First-principles data

DFT-r2SCAN gives orthorhombic Y2PtSi6(223) surface (space group Cmce, No. 64) a WF of 4.07 eV.
DFT-r2SCAN predicts that orthorhombic Cr7Nb5O24 (space group Cmm2, No. 35) has a formation enthalpy of -2.61 eV atom⁻¹.